Relaxed structures from a DFT study of Au on Si's site near the interface of pseudomorphic Si0.75Ge0.25 on Si(001)

They can include metastable forms and reference structures, such as a clean host or a free molecule. Learned potentials proposed many of the starting structures, and made any amorphous part.

A periodic cell (AuGe30Si209, net moment 1 μB), relaxed in r2SCAN:
240
Lattice="12.174 0 0 0 12.174 0 0 0 32.9198" pbc="T T T"
Si 7.915 0.599 0.684
Si 11.564 1.855 0.689
Si 3.039 3.033 0.709
Si 6.68 4.287 0.688
Ge 10.343 5.475 0.712
Si 1.829 6.684 0.707
Si 5.469 7.925 0.704
Ge 9.121 9.134 0.71
Ge 0.629 10.309 0.687
Si 4.269 11.565 0.709
Ge 0.014 0.026 2.08
Si 3.663 1.215 2.073
Ge 7.311 2.443 2.078
Si 10.97 3.634 2.101
Si 2.408 4.85 2.059
Si 6.105 6.108 2.053
Si 9.749 7.309 2.114
Si 1.229 8.48 2.103
Si 4.855 9.739 2.08
Si 8.473 10.978 2.08
Ge 4.25 5.495 3.436
Si 7.91 6.71 3.432
Si 6.668 10.353 3.45
Si 1.868 0.607 3.455
Si 5.472 1.798 3.455
Si 9.165 3.029 3.469
Si 0.605 4.273 3.454
Si 11.579 7.894 3.468
Si 3.039 9.133 3.459
Ge 10.308 11.567 3.484
Si 6.091 0.002 4.829
Ge 8.533 4.876 4.844
Si 0.005 6.078 4.847
Si 3.612 7.319 4.835
Si 7.291 8.52 4.779
Si 10.971 9.71 4.816
Si 2.465 10.972 4.814
Si 9.726 1.24 4.88
Ge 1.218 2.429 4.854
Ge 4.872 3.624 4.87
Si 7.894 0.637 6.209
Si 10.383 5.464 6.238
Si 1.821 6.683 6.217
Ge 5.48 7.885 6.197
Ge 9.128 9.089 6.185
Ge 0.616 10.365 6.208
Si 4.262 11.612 6.185
Si 11.547 1.814 6.25
Si 3.033 3.045 6.274
Si 6.711 4.249 6.254
Si -0.001 0.019 7.634
Si 3.656 1.215 7.605
Si 7.31 2.431 7.606
Si 10.972 3.64 7.607
Si 2.429 4.875 7.609
Si 6.084 6.051 7.611
Si 9.714 7.257 7.59
Si 1.206 8.503 7.571
Ge 4.884 9.79 7.586
Ge 8.542 10.979 7.608
Si 1.834 0.618 8.976
Si 5.481 1.835 8.959
Si 9.152 3.012 8.963
Si 0.613 4.263 8.983
Si 4.263 5.443 8.97
Si 7.91 6.649 8.958
Ge 11.536 7.929 8.973
Ge 3.004 9.158 8.981
Si 6.711 10.359 8.989
Si 10.377 11.573 9.025
Si 1.253 2.446 10.335
Si 4.875 3.63 10.342
Si 8.527 4.827 10.301
Si 12.171 6.086 10.337
Ge 6.115 0.02 10.38
Si 9.737 1.214 10.37
Ge 3.655 7.279 10.371
Ge 7.314 8.504 10.356
Si 10.95 9.756 10.412
Si 2.382 10.987 10.378
Ge 11.605 1.803 11.745
Si 3.053 3.057 11.724
Si 6.734 4.22 11.669
Ge 10.323 5.507 11.726
Si 1.776 6.7 11.723
Si 7.951 0.627 11.789
Si 5.492 7.856 11.767
Si 9.124 9.151 11.778
Si 0.608 10.338 11.773
Ge 4.223 11.574 11.781
Si 2.478 4.92 13.027
Si 6.082 5.981 13.029
Si 7.337 2.466 13.121
Si 9.659 7.319 13.139
Si 1.229 8.51 13.123
Si 3.623 1.266 13.153
Ge 11.002 3.678 13.175
Ge 4.867 9.677 13.191
Si 8.522 10.966 13.154
Si 0.017 12.137 13.164
Si 1.841 0.572 14.519
Ge 5.475 1.907 14.542
Si 9.117 3.086 14.534
Si 0.736 4.299 14.508
Au 4.269 5.502 14.533
Si 7.827 6.667 14.508
Ge 11.531 7.934 14.507
Si 6.714 10.363 14.55
Si 10.352 11.556 14.514
Si 3.017 9.037 14.575
Si 6.078 0.004 15.919
Ge 9.729 1.228 15.906
Ge 1.263 2.437 15.91
Si 8.505 4.889 15.908
Ge 0.029 6.077 15.932
Si 7.273 8.507 15.894
Si 10.932 9.765 15.92
Si 2.434 10.92 15.898
Si 4.917 3.731 16.027
Si 3.598 7.255 16.032
Si 7.883 0.602 17.3
Si 11.574 1.845 17.301
Si 3.087 3.067 17.329
Si 6.743 4.266 17.347
Si 10.325 5.47 17.286
Si 5.463 7.918 17.297
Si 9.105 9.119 17.265
Si 0.597 10.358 17.274
Si 4.249 11.559 17.27
Si 1.805 6.729 17.39
Si 0 0.008 18.645
Si 9.733 7.308 18.642
Si 8.508 10.945 18.643
Si 3.659 1.208 18.659
Si 7.324 2.423 18.684
Si 10.949 3.659 18.659
Si 2.432 4.874 18.691
Si 6.093 6.103 18.67
Si 1.182 8.563 18.695
Si 4.866 9.751 18.658
Si 1.824 0.61 20.015
Si 5.48 1.825 20.023
Si 9.143 3.036 20.037
Si 0.597 4.264 20.029
Si 4.267 5.487 20.03
Si 7.918 6.708 20.023
Si 11.537 7.928 20.032
Si 3.038 9.146 20.021
Si 6.69 10.355 20.021
Si 10.341 11.564 20
Si 6.09 0.004 21.386
Si 9.746 1.207 21.384
Si 1.212 2.434 21.378
Si 4.871 3.654 21.381
Si 8.523 4.873 21.378
Si 12.165 6.097 21.38
Si 3.648 7.315 21.379
Si 7.301 8.531 21.382
Si 10.937 9.752 21.386
Si 2.433 10.966 21.385
Si 7.916 0.611 22.742
Si 11.568 1.821 22.743
Si 3.04 3.048 22.735
Si 6.697 4.264 22.738
Si 10.344 5.482 22.741
Si 1.821 6.703 22.736
Si 5.475 7.92 22.738
Si 9.119 9.142 22.749
Si 0.601 10.352 22.737
Si 4.26 11.573 22.741
Si 0 0 24.105
Si 3.65 1.224 24.098
Si 7.306 2.438 24.098
Si 10.955 3.653 24.097
Si 2.431 4.874 24.093
Si 6.084 6.091 24.095
Si 9.735 7.309 24.099
Si 1.211 8.527 24.097
Si 4.867 9.745 24.098
Si 8.516 10.964 24.11
Si 1.826 0.613 25.459
Si 5.478 1.83 25.454
Si 9.131 3.045 25.458
Si 0.607 4.264 25.455
Si 4.258 5.481 25.451
Si 7.91 6.698 25.456
Si 11.561 7.916 25.457
Si 3.039 9.136 25.453
Si 6.689 10.352 25.462
Si 10.346 11.569 25.463
Si 6.081 0.004 26.818
Si 9.738 1.222 26.822
Si 1.216 2.44 26.816
Si 4.868 3.655 26.811
Si 8.518 4.87 26.815
Si 12.17 6.089 26.816
Si 3.649 7.308 26.809
Si 7.303 8.523 26.815
Si 10.955 9.741 26.819
Si 2.435 10.961 26.816
Si 7.908 0.611 28.175
Si 11.566 1.833 28.178
Si 3.045 3.048 28.173
Si 6.691 4.26 28.174
Si 10.344 5.477 28.174
Si 1.826 6.7 28.171
Si 5.476 7.911 28.168
Si 9.128 9.133 28.176
Si 0.61 10.351 28.173
Si 4.257 11.569 28.178
Si 0.004 0.004 29.532
Si 3.65 1.224 29.537
Si 7.297 2.434 29.536
Si 10.955 3.656 29.541
Si 2.436 4.875 29.53
Si 6.077 6.086 29.53
Si 9.733 7.302 29.529
Si 1.22 8.526 29.532
Si 4.871 9.736 29.526
Si 8.52 10.961 29.535
Si 1.827 0.611 30.895
Si 5.473 1.828 30.903
Si 9.123 3.041 30.894
Si 0.615 4.266 30.892
Si 4.255 5.481 30.899
Si 7.902 6.697 30.885
Si 11.563 7.909 30.879
Si 3.053 9.126 30.89
Si 6.691 10.349 30.889
Si 10.351 11.574 30.887
Si 8.495 4.867 32.238
Si 0.018 6.098 32.246
Si 7.275 8.515 32.242
Si 10.953 9.736 32.22
Si 2.472 10.961 32.238
Si 9.742 1.219 32.258
Si 1.22 2.439 32.254
Si 4.857 3.655 32.263
Si 3.649 7.305 32.266
Si 6.086 12.171 32.256

A periodic cell (AuGe30Si209, charge +1), relaxed in r2SCAN:
240
Lattice="12.174 0 0 0 12.174 0 0 0 32.9198" pbc="T T T"
Si 7.915 0.598 0.683
Si 11.564 1.853 0.687
Si 3.039 3.031 0.708
Si 6.68 4.286 0.687
Ge 10.344 5.473 0.709
Si 1.83 6.682 0.706
Si 5.469 7.923 0.703
Ge 9.121 9.133 0.708
Ge 0.63 10.307 0.685
Si 4.27 11.563 0.71
Ge 0.015 0.024 2.077
Si 3.662 1.213 2.073
Ge 7.311 2.442 2.075
Si 10.97 3.633 2.096
Si 2.409 4.848 2.057
Si 6.105 6.107 2.051
Si 9.75 7.307 2.11
Si 1.23 8.479 2.1
Si 4.856 9.737 2.08
Si 8.473 10.976 2.077
Ge 4.25 5.495 3.432
Si 7.911 6.71 3.428
Si 6.67 10.352 3.449
Si 1.865 0.606 3.454
Si 5.473 1.797 3.452
Si 9.165 3.029 3.464
Si 0.604 4.271 3.45
Si 11.579 7.891 3.463
Si 3.039 9.132 3.457
Ge 10.308 11.566 3.479
Si 6.092 0.001 4.826
Ge 8.533 4.876 4.838
Si 0.005 6.076 4.841
Si 3.612 7.317 4.831
Si 7.294 8.518 4.777
Si 10.97 9.709 4.809
Si 2.463 10.971 4.811
Si 9.727 1.241 4.873
Ge 1.213 2.429 4.853
Ge 4.871 3.623 4.866
Si 7.898 0.639 6.201
Si 11.542 1.815 6.25
Si 6.712 4.248 6.247
Si 10.383 5.463 6.232
Si 1.82 6.683 6.211
Ge 5.481 7.884 6.191
Ge 9.132 9.087 6.183
Ge 0.612 10.364 6.201
Si 4.261 11.613 6.179
Si 3.032 3.044 6.268
Si 12.167 0.016 7.627
Si 3.655 1.215 7.599
Si 7.312 2.432 7.599
Si 10.962 3.642 7.607
Si 2.427 4.874 7.602
Si 6.086 6.051 7.604
Si 9.723 7.253 7.588
Si 1.203 8.503 7.562
Ge 4.886 9.79 7.578
Ge 8.548 10.982 7.597
Si 5.484 1.834 8.948
Si 1.832 0.608 8.963
Si 9.142 3.017 8.97
Si 0.61 4.261 8.975
Si 4.263 5.443 8.959
Si 7.912 6.65 8.951
Ge 11.544 7.926 8.977
Ge 3.001 9.162 8.967
Si 6.713 10.372 8.972
Si 10.377 11.573 9.025
Si 1.237 2.432 10.313
Si 4.875 3.629 10.329
Si 8.514 4.838 10.311
Si 0.007 6.077 10.342
Ge 7.333 8.521 10.329
Ge 6.117 0.025 10.372
Si 9.731 1.216 10.37
Ge 3.654 7.283 10.352
Si 10.955 9.754 10.412
Si 2.379 10.984 10.373
Ge 11.604 1.793 11.742
Si 3.049 3.015 11.688
Si 6.705 4.242 11.685
Ge 10.324 5.507 11.729
Si 1.801 6.682 11.729
Si 5.495 7.907 11.722
Si 7.944 0.639 11.79
Si 9.124 9.159 11.776
Si 0.614 10.326 11.774
Ge 4.224 11.576 11.767
Si 2.494 4.857 12.998
Si 6.06 6.06 13.002
Si 3.617 1.253 13.148
Si 7.332 2.486 13.124
Si 9.651 7.32 13.133
Si 1.232 8.489 13.125
Ge 11.01 3.673 13.169
Ge 4.874 9.694 13.181
Si 8.521 10.976 13.152
Si 0.018 12.126 13.162
Si 1.846 0.544 14.518
Ge 5.453 1.937 14.532
Si 9.121 3.092 14.537
Si 0.755 4.274 14.515
Au 4.271 5.481 14.525
Si 7.81 6.687 14.517
Ge 11.528 7.923 14.509
Si 6.71 10.388 14.548
Si 10.353 11.555 14.516
Si 3.041 9.004 14.559
Si 6.069 0.029 15.926
Ge 9.724 1.227 15.906
Ge 1.256 2.404 15.917
Si 8.493 4.896 15.903
Ge 0.037 6.062 15.925
Si 7.284 8.536 15.901
Si 10.938 9.762 15.92
Si 2.446 10.89 15.904
Si 4.849 3.724 16.077
Si 3.67 7.25 16.061
Si 7.88 0.608 17.303
Si 11.565 1.833 17.309
Si 6.723 4.281 17.342
Si 10.325 5.466 17.285
Si 5.504 7.936 17.332
Si 9.118 9.125 17.273
Si 0.605 10.344 17.275
Si 4.25 11.555 17.274
Si 3.048 3.032 17.372
Si 1.831 6.699 17.376
Si 9.739 7.306 18.643
Si 8.509 10.949 18.647
Si 0.002 12.17 18.649
Si 3.655 1.183 18.686
Si 7.311 2.427 18.682
Si 10.945 3.654 18.66
Si 2.426 4.863 18.714
Si 6.101 6.104 18.693
Si 1.202 8.547 18.685
Si 4.872 9.762 18.678
Si 1.815 0.598 20.031
Si 5.48 1.821 20.033
Si 9.136 3.038 20.035
Si 0.586 4.26 20.042
Si 4.268 5.482 20.042
Si 7.932 6.705 20.036
Si 11.551 7.917 20.026
Si 3.042 9.141 20.029
Si 6.7 10.356 20.033
Si 10.343 11.561 20.003
Si 6.094 0.003 21.396
Si 9.744 1.205 21.383
Si 1.21 2.429 21.387
Si 4.871 3.649 21.391
Si 8.527 4.869 21.389
Si 12.163 6.094 21.39
Si 3.65 7.312 21.389
Si 7.307 8.528 21.39
Si 10.944 9.745 21.382
Si 2.431 10.956 21.397
Si 7.92 0.608 22.749
Si 11.563 1.819 22.748
Si 3.038 3.043 22.741
Si 6.699 4.26 22.745
Si 1.821 6.699 22.743
Si 5.479 7.916 22.744
Si 0.6 10.345 22.744
Si 4.261 11.568 22.746
Si 10.346 5.479 22.752
Si 9.128 9.137 22.751
Si 3.65 1.22 24.102
Si 7.309 2.435 24.104
Si 10.957 3.649 24.104
Si 2.431 4.871 24.099
Si 6.086 6.087 24.101
Si 9.736 7.306 24.106
Si 1.211 8.522 24.104
Si 4.869 9.741 24.103
Si 8.521 10.959 24.112
Si 12.172 12.17 24.108
Si 1.825 0.61 25.461
Si 5.479 1.826 25.457
Si 9.132 3.042 25.464
Si 0.608 4.261 25.461
Si 4.259 5.478 25.456
Si 7.911 6.695 25.462
Si 11.562 7.912 25.464
Si 3.041 9.133 25.457
Si 6.693 10.348 25.464
Si 10.348 11.566 25.469
Si 6.083 0.001 26.819
Si 9.739 1.219 26.826
Si 1.218 2.436 26.82
Si 4.869 3.652 26.814
Si 8.519 4.867 26.82
Si 12.171 6.085 26.821
Si 3.65 7.305 26.812
Si 7.304 8.521 26.819
Si 10.956 9.738 26.824
Si 2.435 10.958 26.818
Si 7.909 0.608 28.177
Si 11.568 1.829 28.181
Si 3.046 3.044 28.175
Si 6.691 4.257 28.176
Si 10.345 5.473 28.177
Si 1.827 6.697 28.173
Si 5.476 7.909 28.17
Si 9.129 9.131 28.179
Si 0.611 10.348 28.176
Si 4.258 11.566 28.178
Si 0.005 0.001 29.533
Si 3.652 1.22 29.538
Si 7.298 2.431 29.538
Si 10.956 3.653 29.543
Si 2.437 4.872 29.531
Si 6.078 6.083 29.531
Si 9.733 7.3 29.531
Si 1.222 8.523 29.533
Si 4.872 9.734 29.527
Si 8.52 10.958 29.537
Si 1.828 0.609 30.896
Si 5.474 1.826 30.903
Si 9.124 3.038 30.894
Si 0.616 4.264 30.893
Si 4.256 5.479 30.899
Si 7.902 6.695 30.885
Si 11.564 7.907 30.879
Si 3.054 9.124 30.891
Si 6.691 10.347 30.89
Si 10.351 11.572 30.887
Si 8.495 4.865 32.237
Si 0.019 6.096 32.245
Si 7.275 8.513 32.241
Si 10.953 9.734 32.22
Si 2.473 10.959 32.239
Si 9.742 1.217 32.258
Si 1.221 2.437 32.254
Si 4.857 3.652 32.263
Si 3.65 7.303 32.266
Si 6.086 12.169 32.257

A periodic cell (AuGe30Si209, charge +2, net moment 1 μB), relaxed in r2SCAN:
240
Lattice="12.174 0 0 0 12.174 0 0 0 32.9198" pbc="T T T"
Si 7.915 0.598 0.681
Si 11.564 1.853 0.685
Si 3.039 3.031 0.707
Si 6.681 4.285 0.686
Ge 10.345 5.473 0.708
Si 1.83 6.682 0.704
Si 5.469 7.923 0.702
Ge 9.122 9.132 0.706
Ge 0.63 10.307 0.684
Si 4.27 11.563 0.709
Ge 0.013 0.025 2.076
Si 3.659 1.214 2.073
Ge 7.309 2.442 2.076
Si 10.969 3.632 2.098
Si 2.407 4.849 2.056
Si 6.104 6.108 2.051
Si 9.749 7.308 2.11
Si 1.229 8.479 2.099
Si 4.855 9.737 2.079
Si 8.471 10.977 2.077
Ge 4.25 5.493 3.432
Si 7.913 6.707 3.429
Si 6.67 10.35 3.449
Si 1.865 0.604 3.454
Si 5.472 1.795 3.452
Si 9.165 3.025 3.465
Si 0.605 4.27 3.45
Si 11.581 7.89 3.464
Si 3.039 9.131 3.456
Ge 10.308 11.565 3.479
Si 6.089 0 4.828
Ge 8.531 4.875 4.839
Si 0.004 6.075 4.843
Si 3.61 7.317 4.832
Si 7.293 8.517 4.779
Si 10.969 9.708 4.811
Si 2.462 10.969 4.812
Si 9.723 1.238 4.877
Ge 1.212 2.428 4.853
Ge 4.869 3.623 4.867
Si 7.895 0.635 6.206
Si 6.712 4.245 6.248
Si 10.383 5.46 6.234
Si 1.82 6.68 6.213
Ge 5.481 7.881 6.191
Ge 9.133 9.083 6.187
Ge 0.613 10.362 6.204
Si 4.26 11.609 6.182
Si 11.542 1.813 6.251
Si 3.031 3.041 6.268
Si 12.165 0.015 7.629
Si 3.653 1.213 7.602
Si 7.31 2.431 7.604
Si 10.96 3.641 7.611
Si 2.426 4.872 7.604
Si 6.084 6.049 7.606
Si 9.722 7.249 7.593
Si 1.202 8.5 7.566
Ge 4.883 9.786 7.581
Ge 8.544 10.977 7.603
Si 1.832 0.605 8.966
Si 5.483 1.834 8.952
Si 9.14 3.015 8.974
Si 0.611 4.258 8.979
Si 4.262 5.44 8.962
Si 7.909 6.647 8.956
Ge 11.546 7.921 8.983
Ge 3.001 9.156 8.973
Si 6.709 10.364 8.98
Si 10.376 11.57 9.025
Si 1.235 2.429 10.317
Si 4.872 3.629 10.335
Si 8.511 4.837 10.317
Si 0.008 6.072 10.348
Ge 7.329 8.513 10.342
Ge 6.115 0.023 10.374
Si 9.73 1.212 10.37
Ge 3.653 7.276 10.359
Si 10.953 9.752 10.411
Si 2.376 10.98 10.375
Ge 11.602 1.791 11.743
Si 3.049 3.011 11.694
Si 6.701 4.238 11.695
Ge 10.323 5.507 11.731
Si 1.803 6.681 11.742
Si 5.486 7.898 11.741
Si 7.945 0.634 11.788
Si 9.125 9.159 11.779
Si 0.611 10.326 11.775
Ge 4.223 11.574 11.765
Si 2.474 4.843 13.011
Si 6.079 6.056 13.027
Si 3.614 1.247 13.148
Si 7.333 2.478 13.124
Si 9.66 7.324 13.133
Si 1.231 8.494 13.128
Ge 11 3.669 13.167
Ge 4.874 9.699 13.184
Si 8.522 10.976 13.153
Si 0.015 12.126 13.162
Si 1.842 0.548 14.517
Ge 5.46 1.917 14.526
Si 9.118 3.09 14.537
Si 0.735 4.271 14.518
Au 4.254 5.493 14.524
Si 7.828 6.694 14.524
Ge 11.531 7.928 14.512
Si 6.715 10.386 14.547
Si 10.352 11.556 14.517
Si 3.037 9.025 14.558
Si 6.072 0.021 15.927
Ge 9.723 1.228 15.906
Ge 1.248 2.405 15.915
Si 8.502 4.898 15.902
Ge 0.035 6.068 15.925
Si 7.29 8.54 15.902
Si 10.939 9.767 15.92
Si 2.442 10.903 15.906
Si 4.859 3.711 16.047
Si 3.671 7.277 16.05
Si 7.881 0.612 17.302
Si 11.562 1.836 17.31
Si 6.722 4.295 17.328
Si 10.328 5.472 17.287
Si 5.507 7.944 17.328
Si 9.121 9.132 17.274
Si 0.605 10.351 17.275
Si 4.251 11.561 17.273
Si 3.049 3.046 17.354
Si 1.836 6.705 17.366
Si 0.001 0.003 18.649
Si 9.738 7.311 18.642
Si 8.511 10.954 18.648
Si 3.659 1.196 18.676
Si 7.306 2.436 18.672
Si 10.947 3.66 18.659
Si 2.43 4.872 18.705
Si 6.098 6.111 18.687
Si 1.203 8.553 18.681
Si 4.87 9.768 18.677
Si 1.818 0.609 20.023
Si 5.48 1.831 20.028
Si 9.133 3.047 20.028
Si 0.59 4.266 20.036
Si 4.268 5.489 20.039
Si 7.93 6.711 20.032
Si 11.552 7.922 20.022
Si 3.043 9.145 20.025
Si 6.701 10.362 20.03
Si 10.344 11.567 20.004
Si 6.092 0.011 21.391
Si 9.74 1.214 21.378
Si 1.21 2.437 21.383
Si 4.87 3.658 21.389
Si 8.525 4.876 21.385
Si 12.165 6.1 21.386
Si 3.65 7.318 21.387
Si 7.305 8.534 21.388
Si 10.945 9.751 21.38
Si 2.432 10.966 21.39
Si 7.92 0.614 22.746
Si 11.563 1.827 22.743
Si 3.039 3.05 22.739
Si 6.699 4.266 22.744
Si 10.347 5.485 22.748
Si 1.822 6.705 22.741
Si 5.479 7.922 22.743
Si 9.129 9.142 22.748
Si 0.602 10.353 22.739
Si 4.262 11.575 22.743
Si 12.17 0.004 24.103
Si 3.649 1.227 24.101
Si 7.306 2.441 24.102
Si 10.955 3.656 24.102
Si 2.43 4.878 24.098
Si 6.085 6.094 24.1
Si 9.735 7.312 24.103
Si 1.211 8.53 24.101
Si 4.868 9.748 24.101
Si 8.52 10.965 24.109
Si 1.825 0.615 25.459
Si 5.479 1.831 25.456
Si 9.132 3.047 25.462
Si 0.608 4.266 25.458
Si 4.259 5.483 25.455
Si 7.912 6.7 25.46
Si 11.563 7.918 25.461
Si 3.042 9.138 25.455
Si 6.693 10.353 25.462
Si 10.348 11.571 25.466
Si 6.081 0.006 26.818
Si 9.737 1.224 26.824
Si 1.216 2.442 26.818
Si 4.867 3.658 26.813
Si 8.517 4.873 26.818
Si 12.17 6.092 26.819
Si 3.648 7.311 26.811
Si 7.303 8.526 26.817
Si 10.954 9.744 26.821
Si 2.433 10.964 26.816
Si 7.908 0.612 28.176
Si 11.567 1.833 28.179
Si 3.046 3.048 28.174
Si 6.692 4.261 28.175
Si 10.345 5.477 28.175
Si 1.827 6.701 28.172
Si 5.477 7.913 28.169
Si 9.129 9.134 28.177
Si 0.611 10.352 28.174
Si 4.258 11.57 28.177
Si 0.003 0.006 29.532
Si 3.65 1.225 29.537
Si 7.296 2.436 29.537
Si 10.954 3.658 29.542
Si 2.435 4.877 29.53
Si 6.076 6.087 29.53
Si 9.731 7.304 29.53
Si 1.219 8.527 29.532
Si 4.87 9.739 29.525
Si 8.518 10.963 29.535
Si 1.828 0.611 30.894
Si 5.474 1.828 30.902
Si 9.124 3.04 30.892
Si 0.617 4.265 30.891
Si 4.256 5.48 30.898
Si 7.902 6.696 30.884
Si 11.564 7.908 30.878
Si 3.054 9.125 30.889
Si 6.691 10.349 30.888
Si 10.351 11.574 30.885
Si 8.493 4.868 32.237
Si 0.018 6.098 32.244
Si 7.273 8.516 32.24
Si 10.951 9.737 32.218
Si 2.471 10.962 32.237
Si 9.74 1.22 32.256
Si 1.219 2.44 32.253
Si 4.855 3.655 32.262
Si 3.648 7.305 32.264
Si 6.084 12.172 32.255
